Relaxed structures from a DFT study of a Si dangling bond (backed by one Ge, one O and one Si) near the interface of HfO2/SiO2 on Si0.5Ge0.5(001) strained to Si

They can include metastable forms and reference structures, such as a clean host or a free molecule. Learned potentials proposed many of the starting structures, and made any amorphous part.

A reaction's end (FGe40H5Hf33O130Si82), relaxed in r2SCAN:
291
Lattice="10.8885 0 0 0 10.8885 0 1.0953 -0.3708 38.3968" pbc="T T T"
O 2.838 2.738 0.011
O 8.305 8.113 0.058
Si 9.455 9.259 0.145
Si 4.029 3.846 0.165
Si 1.581 1.736 0.267
Si 1.952 7.028 0.254
Si 7.21 6.951 0.345
Si 4.007 9.407 0.293
Si 7.483 1.798 0.431
Si 9.112 3.608 0.444
Si 0.191 8.093 1.449
Si 2.806 0.091 1.509
Si 5.639 2.734 1.544
Ge 5.603 8.198 1.546
Si 8.47 0.031 1.575
Si 3.02 5.47 1.585
Ge 0.064 2.785 1.684
Si 8.299 5.399 1.688
Si 4.246 1.369 2.918
Si 9.751 6.777 2.947
Ge 1.527 9.5 2.899
Ge 1.545 4.181 2.989
Ge 4.308 6.82 3.042
Ge 7.01 9.59 2.951
Ge 9.744 1.304 3.116
Ge 6.919 4.074 3.07
Si 2.909 2.731 4.316
Si 8.377 8.159 4.305
Si 5.575 0.011 4.351
Si 8.35 2.721 4.425
Si 0.162 5.478 4.417
Si 2.916 8.21 4.366
Ge 5.627 5.466 4.509
Ge 0.246 10.826 4.465
Ge 6.971 1.346 5.768
Ge 1.608 1.398 5.814
Ge 4.181 4.076 5.812
Si 9.714 4.085 5.798
Ge 1.563 6.834 5.769
Ge 7.059 6.863 5.833
Si 4.265 9.54 5.784
Ge 9.665 9.489 5.803
Si 2.947 0.009 7.202
Si 8.346 0.014 7.182
Ge 5.611 2.725 7.195
Si 11.051 2.722 7.194
Si 8.389 5.44 7.205
Si 2.894 5.491 7.205
Si 5.61 8.187 7.199
Ge 11.067 8.153 7.224
Ge 4.262 1.372 8.643
Si 9.691 1.356 8.576
Ge 1.548 4.103 8.581
Ge 6.993 4.105 8.61
Si 4.268 6.808 8.591
Ge 7.015 9.533 8.593
Ge 1.562 9.552 8.611
Ge 9.693 6.795 8.657
Ge 5.674 0.019 10.045
Si 11 -0.02 9.973
Si 8.34 2.693 9.979
Si 2.941 2.803 10.001
Si 5.593 5.448 10.001
Si 2.942 8.169 9.982
Si 8.354 8.193 10.041
Ge 11.078 5.431 10.067
Ge 1.543 1.367 11.245
Ge 9.621 4.062 11.418
Ge 6.969 6.803 11.398
Ge 1.589 6.85 11.432
Ge 4.296 9.512 11.417
Ge 7.034 1.387 11.506
Si 4.296 4.113 11.455
Si 9.682 9.538 11.451
Si 2.921 0.083 12.652
Ge 11.044 2.636 12.715
Si 2.973 5.509 12.827
Si 8.299 5.462 12.825
Si 11.055 8.186 12.809
Si 8.336 -0.053 12.921
Si 5.621 2.744 12.884
Ge 5.666 8.168 12.916
Ge 1.55 4.072 14.023
Ge 1.615 9.606 14.046
Si 4.242 1.31 14.161
Si 9.692 6.817 14.169
Ge 9.743 1.284 14.265
Ge 6.963 4.118 14.322
Ge 4.205 6.875 14.384
Ge 7.029 9.52 14.482
Si 2.638 2.508 15.378
Si 10.897 5.22 15.356
Si 0.543 0.189 15.525
Si 8.701 2.975 15.502
Si 3.264 8.788 15.537
Si 5.052 10.437 15.523
Si 5.84 5.769 15.661
Si 8.259 7.829 15.772
O 1.566 1.399 15.926
O 9.815 4.106 15.957
O 7.053 6.777 16.083
H 0.761 5.87 16.451
O 3.1 3.3 16.722
O 8.169 2.209 16.841
H 5.291 0.031 16.914
O 11.209 10.271 16.937
O 2.498 8.681 17.013
O 5.125 5.42 17.078
O 8.952 8.06 17.252
Si 1.298 9.367 17.887
O 6.499 3.566 18.248
Si 7.877 2.723 18.348
Si 2.617 3.362 18.268
O 10.055 5.897 18.326
O 1.093 3.965 18.377
Si 5.326 4.653 18.476
Si 9.812 7.488 18.517
O 11.247 8.232 18.555
O 9.258 3.457 18.826
O 2.7 1.878 18.879
O 3.839 4.194 18.968
Si 10.535 4.479 18.972
O 1.981 10.246 19.059
O 7.468 1.502 19.296
O 5.947 5.586 19.643
Si 2.095 0.762 19.864
O 9.024 7.741 19.944
O 0.599 1.296 20.228
O 6.697 10.074 20.312
O 10.769 4.724 20.543
Si 7.561 0.549 20.585
O 9.159 0.267 20.76
Si 6.417 5.193 21.146
O 2.968 0.597 21.208
Si 10.417 1.043 21.386
O 7.865 4.535 21.396
Si 9.229 7.996 21.54
Hf 6.032 8.806 21.646
O 5.321 4.155 21.779
O 6.419 6.666 21.847
O 10.407 8.953 21.893
O 7.11 1.215 21.977
O 3.292 5.761 21.992
O 10.057 2.425 22.233
Hf 9.753 4.473 22.153
O 4.179 8.237 22.204
O 9.354 6.586 22.395
O 7.896 8.58 22.378
O 2.882 3.149 22.504
Si 3.923 4.369 22.529
O 1.583 7.696 22.477
O 11.064 0.283 22.666
Si 3.048 7.189 22.696
O 5.423 10.285 22.906
Hf 3.18 1.04 23.124
Hf 0.722 9.235 23.444
O 11.325 4.821 23.471
O 2.612 9.959 23.613
Hf 7.62 6.648 23.663
Hf 6.61 0.857 23.867
O 4.936 1.967 23.913
O 1.617 1.816 24.062
O 6.505 5.019 24.147
O 3.872 4.608 24.184
Hf 10.464 1.544 24.29
O 8.438 1.99 24.335
O 8.894 4.873 24.275
O 3.382 7.215 24.371
O 5.915 7.627 24.365
Hf 1.876 3.832 24.502
Hf 4.469 9.201 24.453
O 11.495 7.832 24.983
Hf 10.463 6.036 25.064
O 8.767 7.46 25.117
O 10.664 10.604 25.058
O 6.252 10.155 25.22
Hf 7.535 3.615 25.339
Hf 5.075 5.934 25.311
O 3.747 0.343 25.379
O 11.03 3.081 25.585
O 1.414 5.486 25.793
O 6.613 1.679 25.875
Hf 4.575 2.208 26.049
O 2.748 3.014 26.227
O 5.62 4.019 26.256
Hf 2.189 7.323 26.334
O 3.747 8.779 26.354
O 6.733 6.279 26.651
O 3.795 6.033 26.834
O 9.823 6 26.938
O 8.634 9.772 26.852
Hf 6.85 -0.242 27.086
Hf 8.332 7.59 27.114
Hf 10.553 10.425 27.113
O 1.486 0.78 27.172
O 8.027 3.765 27.231
O 1.312 9.124 27.191
Hf 3.052 10.479 27.228
O 9.953 1.458 27.353
Hf 0.972 2.72 27.487
O 4.72 0.895 27.676
O 6.521 8.822 27.884
Hf 6.542 4.923 28.222
O 1.976 6.908 28.392
O 10.005 7.948 28.35
O 7.297 1.137 28.517
O 10.42 3.919 28.527
O 2.272 3.801 28.645
Hf 8.906 2.501 28.697
O 4.937 3.674 28.781
Hf 3.413 5.479 28.818
O 8.057 6.174 28.876
Hf 9.991 5.86 29.083
O 5.258 6.398 29.177
O 2.813 9.713 29.186
O 10.653 10.339 29.194
Hf 0.868 8.516 29.3
Hf 5.627 1.881 29.532
O 0.956 1.876 29.66
O 7.33 3.473 29.729
Hf 5.8 8.34 29.721
O 5.439 10.494 29.984
O 3.755 1.511 30.219
O 11.114 6.943 30.44
Hf 2.386 2.978 30.526
O 9.311 1.885 30.593
O 2.94 5.126 30.704
O 7.435 8.226 30.669
Hf 3.631 10.367 30.844
Hf 10.929 0.5 30.901
O 9.569 4.678 31.062
O 4.458 8.492 31.241
O 0.961 9.375 31.202
O 5.882 2.496 31.565
Hf 7.964 3.241 31.717
O 1.959 0.891 31.917
O 1.09 3.706 31.971
Si 7.765 8.4 32.242
Si 10.612 4.518 32.278
O 3.538 3.393 32.389
O 7.095 4.911 32.403
O 9.227 7.849 32.507
Hf 11.222 7.884 32.469
O 9.917 0.091 32.596
O 2.437 7.233 32.6
O 7.5 9.943 32.637
Si 4.857 2.599 32.835
Hf 2.556 5.208 32.781
O 7.841 1.7 32.946
O 11.271 5.827 32.946
O 6.562 7.572 33.044
O 3.184 9.843 32.996
Si 8.445 0.242 33.241
O 4.274 1.114 33.197
Si 2.753 0.484 33.301
O 4.755 5.967 33.276
Hf 4.107 7.987 33.318
O 9.792 3.59 33.371
Si 6.407 5.937 33.407
O 5.459 3.314 34.173
O 11.22 8.722 34.269
H 5.613 9.632 34.398
O 1.937 0.783 34.626
O 2.462 5.188 34.746
O 7.206 5.839 34.828
O 8.291 0.062 34.865
Si 10.004 3.435 35.034
H 5.23 9.377 34.994
O 3.426 7.607 35.156
O 11.527 2.883 35.39
O 8.804 2.512 35.562
O 9.666 4.916 35.571
O 9.274 7.468 35.572
O 3.506 2.533 35.654
Si 5.134 2.791 35.7
Si 10.775 8.132 35.695
O 6.219 1.565 35.831
Si 1.973 1.955 35.755
Si 8.511 6.053 35.783
Si 2.453 6.438 35.766
Si 7.831 1.239 35.872
O 11.833 6.962 36.056
O 10.838 9.204 36.949
O 5.462 3.784 36.957
O 1.878 1.251 37.214
O 2.879 5.873 37.235
O 7.908 5.948 37.289
F 5.732 9.626 37.339
O 8.176 0.786 37.373
H 10.684 3.653 37.508
O 4.003 7.93 38.24

A reaction's end (FGe40H5Hf33O130Si82), relaxed in r2SCAN:
291
Lattice="10.8885 0 0 0 10.8885 0 1.0953 -0.3708 38.3968" pbc="T T T"
O 2.831 2.729 0.014
O 8.294 8.118 0.056
Si 9.451 9.258 0.145
Si 4.021 3.839 0.166
Si 4.011 9.416 0.229
Si 1.576 1.724 0.281
Si 1.943 7.032 0.254
Si 7.193 6.963 0.351
Si 7.482 1.806 0.464
Si 9.107 3.615 0.461
Si 2.813 0.073 1.501
Si 0.186 8.096 1.453
Ge 5.583 8.218 1.539
Si 8.47 0.03 1.585
Si 5.629 2.738 1.559
Si 3.014 5.472 1.582
Ge 0.062 2.786 1.692
Si 8.287 5.408 1.692
Si 4.235 1.364 2.919
Ge 1.523 9.505 2.899
Ge 1.542 4.186 2.991
Ge 4.302 6.828 3.036
Si 9.743 6.782 2.95
Ge 7.001 9.591 2.953
Ge 9.74 1.308 3.125
Ge 6.911 4.083 3.079
Si 2.902 2.732 4.317
Si 8.368 8.161 4.308
Si 5.569 0.014 4.354
Si 8.343 2.726 4.429
Si 0.156 5.481 4.418
Si 2.908 8.212 4.365
Ge 5.617 5.477 4.51
Ge 0.245 10.829 4.468
Ge 6.964 1.349 5.771
Ge 1.602 1.401 5.819
Ge 4.175 4.08 5.811
Si 9.708 4.089 5.801
Ge 1.556 6.838 5.77
Ge 7.052 6.868 5.838
Si 4.258 9.541 5.785
Ge 9.659 9.494 5.803
Si 2.942 0.012 7.204
Si 8.34 0.018 7.183
Ge 5.604 2.73 7.196
Si 11.045 2.726 7.197
Si 8.383 5.444 7.208
Si 2.887 5.494 7.205
Si 5.603 8.191 7.202
Ge 11.061 8.156 7.225
Ge 4.257 1.376 8.644
Si 9.685 1.359 8.577
Ge 1.542 4.107 8.583
Ge 6.987 4.108 8.611
Si 4.261 6.81 8.592
Ge 7.009 9.538 8.595
Ge 1.556 9.556 8.613
Ge 9.687 6.799 8.659
Ge 5.669 0.023 10.047
Si 10.994 -0.017 9.974
Si 8.334 2.697 9.98
Si 2.936 2.807 10.002
Si 5.587 5.452 10.002
Si 2.937 8.172 9.983
Si 8.348 8.197 10.042
Ge 11.072 5.435 10.069
Ge 1.538 1.37 11.245
Ge 9.616 4.066 11.418
Ge 6.963 6.807 11.399
Ge 1.584 6.854 11.434
Ge 4.291 9.515 11.419
Ge 7.029 1.39 11.508
Si 4.29 4.116 11.456
Si 9.677 9.542 11.453
Si 2.916 0.086 12.653
Ge 11.039 2.64 12.715
Si 2.968 5.512 12.828
Si 8.295 5.467 12.825
Si 11.05 8.191 12.81
Si 8.331 -0.049 12.923
Si 5.616 2.747 12.885
Ge 5.66 8.171 12.918
Ge 1.545 4.075 14.023
Ge 1.61 9.61 14.048
Si 4.237 1.313 14.162
Si 9.688 6.821 14.17
Ge 9.739 1.287 14.266
Ge 6.959 4.122 14.321
Ge 4.2 6.876 14.387
Ge 7.025 9.523 14.485
Si 2.635 2.512 15.378
Si 10.894 5.224 15.356
Si 0.54 0.193 15.527
Si 8.697 2.981 15.5
Si 3.26 8.79 15.538
Si 5.047 10.44 15.524
Si 5.837 5.771 15.662
Si 8.255 7.832 15.773
O 1.561 1.403 15.93
O 9.81 4.111 15.958
O 7.048 6.78 16.084
H 0.757 5.873 16.452
O 3.099 3.305 16.721
O 8.164 2.216 16.838
H 5.284 0.034 16.916
O 11.205 10.275 16.939
O 2.493 8.681 17.014
O 5.127 5.418 17.082
O 8.948 8.06 17.254
Si 1.294 9.368 17.887
Si 7.878 2.724 18.347
Si 2.617 3.364 18.268
O 6.497 3.564 18.261
O 10.055 5.897 18.329
O 1.093 3.965 18.379
Si 5.325 4.653 18.48
Si 9.809 7.488 18.518
O 11.243 8.235 18.557
O 9.258 3.456 18.827
O 2.704 1.877 18.875
O 3.838 4.195 18.97
Si 10.535 4.479 18.973
O 1.979 10.246 19.06
O 7.476 1.495 19.289
O 5.944 5.587 19.649
Si 2.098 0.763 19.86
O 9.021 7.737 19.946
O 0.603 1.302 20.224
O 6.707 10.069 20.306
O 10.768 4.723 20.544
Si 7.569 0.545 20.578
O 9.168 0.263 20.757
O 2.971 0.598 21.204
Si 6.417 5.189 21.15
Si 10.424 1.041 21.383
O 7.866 4.533 21.399
Si 9.229 7.992 21.541
Hf 6.038 8.802 21.639
O 5.325 4.149 21.786
O 6.42 6.661 21.854
O 10.408 8.949 21.891
O 7.118 1.213 21.97
O 3.298 5.756 21.994
O 10.06 2.421 22.233
Hf 9.754 4.471 22.155
O 4.187 8.233 22.214
O 9.354 6.583 22.399
O 7.897 8.577 22.38
O 2.879 3.148 22.507
Si 3.925 4.364 22.534
O 1.59 7.694 22.47
O 11.076 0.281 22.659
Si 3.053 7.183 22.697
O 5.432 10.281 22.896
Hf 3.177 1.037 23.121
Hf 0.725 9.229 23.439
O 11.324 4.82 23.474
O 2.614 9.955 23.61
Hf 7.622 6.644 23.668
Hf 6.613 0.859 23.857
O 4.936 1.966 23.902
O 1.617 1.814 24.066
O 3.875 4.6 24.19
O 6.509 5.014 24.159
Hf 10.463 1.545 24.283
O 8.438 1.993 24.335
O 8.894 4.87 24.28
O 3.384 7.205 24.37
O 5.92 7.62 24.378
Hf 4.476 9.196 24.445
Hf 1.874 3.83 24.505
O 11.492 7.823 24.976
O 10.651 10.599 25.045
Hf 10.461 6.029 25.074
O 8.764 7.453 25.129
O 6.26 10.156 25.208
Hf 5.078 5.927 25.321
O 3.754 0.341 25.369
Hf 7.535 3.613 25.351
O 11.026 3.079 25.587
O 1.413 5.481 25.798
O 6.612 1.68 25.871
Hf 4.573 2.21 26.036
O 2.746 3.011 26.23
O 5.618 4.014 26.268
Hf 2.196 7.32 26.325
O 3.747 8.78 26.339
O 6.733 6.277 26.676
O 3.802 6.031 26.839
O 9.81 5.989 26.948
O 8.629 9.755 26.864
Hf 6.852 -0.239 27.076
Hf 8.333 7.582 27.126
Hf 10.553 10.422 27.094
O 1.482 0.776 27.162
O 8.018 3.767 27.249
O 1.311 9.122 27.174
Hf 3.055 10.479 27.217
O 9.94 1.451 27.345
Hf 0.974 2.719 27.491
O 4.71 0.908 27.671
O 6.474 8.847 27.887
Hf 6.542 4.933 28.254
O 1.989 6.909 28.376
O 10.01 7.934 28.353
O 7.283 1.134 28.52
O 10.412 3.913 28.538
O 2.265 3.812 28.645
Hf 8.897 2.497 28.688
O 4.933 3.701 28.819
Hf 3.427 5.484 28.829
O 8.059 6.181 28.916
Hf 10 5.857 29.097
O 5.266 6.433 29.207
O 2.848 9.688 29.163
O 10.658 10.331 29.171
Hf 0.885 8.504 29.274
Hf 5.603 1.861 29.537
O 0.95 1.874 29.636
O 7.332 3.461 29.747
Hf 5.797 8.394 29.744
O 5.413 10.524 30.004
O 3.722 1.509 30.219
O 11.156 6.934 30.427
Hf 2.372 2.993 30.531
O 9.313 1.86 30.59
O 7.523 8.457 30.586
O 2.926 5.139 30.703
Hf 10.925 0.496 30.856
Hf 3.579 10.361 30.861
O 9.556 4.673 31.086
O 1.021 9.395 31.152
O 4.488 8.543 31.296
O 5.89 2.416 31.575
Hf 7.971 3.194 31.716
O 1.893 0.934 31.917
O 1.09 3.719 31.978
Si 7.868 8.304 32.141
Si 10.614 4.53 32.297
O 3.565 3.418 32.361
O 7.049 4.783 32.449
O 9.335 7.852 32.401
O 9.882 -0.036 32.542
Hf 11.343 7.907 32.464
O 2.451 7.242 32.598
Si 4.838 2.563 32.824
Hf 2.574 5.238 32.787
O 6.704 7.421 32.835
O 7.491 9.814 32.85
O 7.854 1.629 32.948
O 11.277 5.842 32.952
O 3.021 9.83 32.976
O 4.206 1.09 33.16
Si 8.512 0.229 33.309
Si 2.677 0.482 33.297
O 4.769 6.022 33.327
O 9.798 3.584 33.387
Si 6.411 5.893 33.394
Hf 4.128 8.067 33.422
H 6.615 9.715 33.452
F 5.488 9.442 34.112
O 5.441 3.257 34.173
O 11.21 8.725 34.269
O 1.879 0.801 34.628
O 2.449 5.172 34.751
O 7.193 5.856 34.824
O 8.354 0.069 34.918
Si 9.998 3.453 35.054
O 3.356 7.61 35.191
O 11.512 2.898 35.424
O 8.789 2.53 35.574
O 9.648 4.934 35.576
O 9.241 7.49 35.555
O 3.495 2.504 35.662
Si 5.121 2.757 35.705
Si 10.755 8.128 35.69
O 6.222 1.536 35.839
Si 1.953 1.953 35.774
Si 8.491 6.07 35.786
Si 2.406 6.417 35.779
Si 7.836 1.253 35.907
O 11.777 6.928 36.048
O 10.832 9.198 36.945
O 5.457 3.758 36.953
O 1.863 1.243 37.228
O 2.826 5.856 37.25
O 7.889 5.967 37.29
O 8.169 0.793 37.402
H 5.71 9.595 37.384
H 10.664 3.654 37.518
O 3.992 7.916 38.214

A reaction's end (FGe40H5Hf33O130Si82), relaxed in r2SCAN:
291
Lattice="10.8885 0 0 0 10.8885 0 1.0953 -0.3708 38.3968" pbc="T T T"
H 5.765 0.042 0.038
O 2.858 2.713 0.008
O 8.263 8.147 0.054
Si 4.027 3.844 0.172
Si 3.925 9.337 0.212
Si 9.44 9.266 0.15
Si 1.583 1.731 0.265
Si 1.867 6.953 0.272
Si 7.205 6.95 0.341
Si 7.543 1.867 0.431
Si 9.156 3.659 0.448
H 5.589 0.09 0.76
Si 2.795 0.06 1.474
Si 5.661 2.758 1.544
Si 0.147 8.073 1.466
Ge 5.553 8.174 1.503
Si 8.47 0.053 1.575
Si 2.992 5.441 1.601
Ge 0.076 2.783 1.692
Si 8.3 5.418 1.703
Si 4.238 1.365 2.89
Ge 1.513 9.492 2.885
Ge 6.981 9.578 2.914
Ge 1.534 4.166 3.015
Ge 4.287 6.814 3.033
Si 9.728 6.782 2.979
Ge 9.742 1.307 3.122
Ge 6.917 4.09 3.079
Si 5.562 0.006 4.332
Si 2.906 2.714 4.316
Si 8.344 8.167 4.307
Si 8.344 2.726 4.426
Si 0.15 5.475 4.43
Si 2.901 8.208 4.358
Ge 5.612 5.474 4.508
Ge 0.242 10.821 4.461
Ge 6.959 1.34 5.756
Ge 1.6 1.388 5.817
Ge 4.175 4.07 5.808
Si 9.702 4.083 5.807
Ge 1.555 6.834 5.771
Ge 7.039 6.867 5.839
Si 4.253 9.539 5.775
Ge 9.65 9.493 5.796
Si 2.939 0.003 7.203
Si 8.334 0.016 7.178
Ge 5.604 2.72 7.19
Si 11.044 2.718 7.195
Si 8.375 5.441 7.207
Si 2.886 5.487 7.202
Si 5.593 8.19 7.2
Ge 11.052 8.153 7.219
Ge 4.254 1.37 8.641
Si 9.68 1.354 8.575
Ge 1.54 4.101 8.58
Ge 6.982 4.101 8.608
Si 4.256 6.805 8.59
Ge 1.55 9.549 8.61
Ge 7.005 9.534 8.591
Ge 9.681 6.796 8.657
Ge 5.665 0.018 10.045
Si 10.99 -0.022 9.971
Si 8.331 2.693 9.978
Si 2.933 2.801 10
Si 5.583 5.446 9.999
Si 2.93 8.165 9.981
Si 8.343 8.193 10.04
Ge 11.068 5.43 10.065
Ge 1.534 1.365 11.243
Ge 9.613 4.061 11.417
Ge 1.579 6.848 11.433
Ge 6.96 6.801 11.396
Ge 4.286 9.509 11.415
Ge 7.026 1.386 11.506
Si 4.287 4.112 11.454
Si 9.673 9.537 11.451
Si 2.912 0.081 12.65
Ge 11.036 2.635 12.714
Si 2.964 5.507 12.827
Si 8.291 5.462 12.824
Si 11.046 8.185 12.809
Si 8.328 -0.053 12.921
Si 5.613 2.743 12.883
Ge 5.657 8.167 12.915
Ge 1.542 4.07 14.023
Ge 1.606 9.605 14.047
Si 4.234 1.309 14.159
Si 9.684 6.816 14.169
Ge 9.736 1.283 14.265
Ge 6.956 4.117 14.322
Ge 4.197 6.873 14.384
Ge 7.022 9.518 14.481
Si 2.632 2.507 15.378
Si 10.89 5.219 15.356
Si 0.537 0.188 15.526
Si 8.694 2.975 15.502
Si 3.257 8.787 15.536
Si 5.045 10.436 15.521
Si 5.834 5.767 15.661
Si 8.252 7.828 15.773
O 1.559 1.398 15.928
O 9.807 4.106 15.958
O 7.046 6.776 16.084
H 0.753 5.87 16.45
O 3.097 3.297 16.722
O 8.163 2.21 16.842
H 5.283 0.031 16.912
O 11.204 10.272 16.939
O 2.493 8.681 17.013
O 5.122 5.416 17.079
O 8.947 8.058 17.253
Si 1.294 9.367 17.888
Si 7.875 2.723 18.35
Si 2.614 3.361 18.268
O 6.495 3.564 18.255
O 10.052 5.896 18.328
O 1.091 3.964 18.376
Si 5.323 4.652 18.478
Si 9.808 7.487 18.517
O 11.244 8.232 18.555
O 9.256 3.456 18.827
O 2.698 1.877 18.881
O 3.836 4.193 18.969
Si 10.533 4.478 18.972
O 1.978 10.245 19.061
O 7.469 1.5 19.299
O 5.945 5.588 19.644
Si 2.094 0.761 19.865
O 9.023 7.741 19.946
O 0.598 1.295 20.231
O 6.696 10.074 20.317
O 10.77 4.722 20.542
Si 7.561 0.549 20.589
O 9.159 0.265 20.764
Si 6.419 5.194 21.145
O 2.968 0.596 21.209
Si 10.416 1.042 21.39
O 7.867 4.537 21.395
Si 9.232 7.996 21.541
Hf 6.034 8.806 21.651
O 5.324 4.155 21.78
O 6.422 6.667 21.847
O 10.411 8.952 21.894
O 7.111 1.215 21.982
O 3.295 5.762 21.994
O 10.058 2.424 22.235
Hf 9.755 4.472 22.153
O 4.18 8.238 22.205
O 9.357 6.586 22.396
O 7.899 8.58 22.38
O 2.887 3.149 22.506
Si 3.926 4.37 22.529
O 1.584 7.696 22.481
O 11.063 0.282 22.669
Si 3.05 7.19 22.698
O 5.424 10.286 22.911
Hf 3.186 1.04 23.124
Hf 0.725 9.236 23.447
O 11.328 4.82 23.471
O 2.615 9.96 23.616
Hf 7.624 6.648 23.663
Hf 6.614 0.856 23.872
O 4.94 1.967 23.919
O 1.621 1.815 24.061
O 6.508 5.019 24.147
O 3.875 4.61 24.185
Hf 10.467 1.543 24.292
O 8.442 1.988 24.339
O 8.897 4.873 24.276
O 3.385 7.216 24.374
O 5.918 7.628 24.364
Hf 1.88 3.831 24.501
Hf 4.471 9.202 24.459
O 11.499 7.834 24.987
Hf 10.468 6.038 25.062
O 8.771 7.463 25.115
O 10.67 10.604 25.064
O 6.255 10.154 25.227
Hf 7.539 3.615 25.34
Hf 5.078 5.934 25.311
O 3.751 0.341 25.386
O 11.035 3.079 25.587
O 1.418 5.486 25.793
O 6.617 1.679 25.88
Hf 4.58 2.206 26.055
O 2.753 3.014 26.226
O 5.625 4.02 26.257
Hf 2.192 7.323 26.336
O 3.753 8.777 26.36
O 6.738 6.28 26.649
O 3.797 6.032 26.834
O 9.827 6.002 26.935
O 8.637 9.777 26.852
Hf 6.851 -0.242 27.093
Hf 8.335 7.594 27.112
Hf 10.558 10.422 27.118
O 1.493 0.778 27.176
O 8.035 3.765 27.231
O 1.319 9.124 27.197
Hf 3.057 10.477 27.236
O 9.962 1.456 27.36
Hf 0.978 2.719 27.485
O 4.73 0.89 27.682
O 6.534 8.818 27.893
Hf 6.548 4.922 28.218
O 10.012 7.955 28.344
O 1.979 6.906 28.396
O 7.306 1.137 28.523
O 10.43 3.919 28.524
O 2.282 3.799 28.643
Hf 8.916 2.503 28.701
O 4.944 3.668 28.778
Hf 3.417 5.48 28.816
O 8.062 6.18 28.872
Hf 9.995 5.862 29.076
O 5.263 6.392 29.174
O 2.813 9.72 29.197
O 10.661 10.34 29.203
Hf 0.873 8.518 29.307
Hf 5.638 1.885 29.536
O 0.973 1.872 29.669
O 7.338 3.476 29.729
Hf 5.805 8.329 29.727
O 5.45 10.483 29.991
O 3.771 1.506 30.226
O 11.106 6.947 30.44
Hf 2.405 2.975 30.521
O 9.326 1.894 30.595
O 2.954 5.122 30.704
O 7.422 8.205 30.705
Hf 10.943 0.499 30.909
Hf 3.647 10.359 30.854
O 9.574 4.685 31.041
O 4.447 8.472 31.232
O 0.963 9.368 31.215
O 5.887 2.517 31.567
Hf 7.969 3.254 31.718
O 1.988 0.859 31.927
O 1.096 3.702 31.956
Si 10.618 4.52 32.254
Si 7.75 8.406 32.275
O 3.538 3.385 32.398
O 7.111 4.935 32.401
O 9.212 7.845 32.537
Hf 11.203 7.881 32.474
O 9.921 0.097 32.596
O 2.433 7.224 32.599
O 7.503 9.953 32.648
Si 4.868 2.606 32.844
Hf 2.554 5.193 32.778
O 7.843 1.708 32.937
O 11.275 5.823 32.932
O 3.247 9.84 33.038
O 6.538 7.594 33.091
Si 8.449 0.253 33.242
O 4.299 1.12 33.21
Si 2.785 0.48 33.318
O 9.799 3.596 33.347
O 4.759 5.947 33.272
Hf 4.089 7.957 33.316
Si 6.41 5.941 33.419
O 5.472 3.32 34.182
O 11.226 8.728 34.269
O 1.952 0.785 34.63
O 2.451 5.178 34.739
O 7.219 5.836 34.832
O 8.314 0.095 34.868
Si 10.021 3.459 35.009
O 3.441 7.576 35.165
O 11.533 2.888 35.373
O 8.794 2.57 35.524
O 9.705 4.946 35.539
O 9.277 7.484 35.577
O 3.516 2.538 35.655
Si 5.143 2.801 35.711
Si 10.781 8.142 35.699
Si 1.98 1.964 35.752
Si 8.531 6.059 35.777
Si 2.449 6.418 35.773
Si 7.858 1.284 35.862
O 6.24 1.585 35.859
O 11.838 6.971 36.053
O 5.454 3.801 36.967
O 10.845 9.208 36.957
O 1.871 1.271 37.214
O 2.826 5.808 37.24
F 5.526 9.427 37.155
O 7.942 5.923 37.286
O 8.274 0.865 37.354
H 10.727 3.717 37.514
O 3.882 7.871 38.266
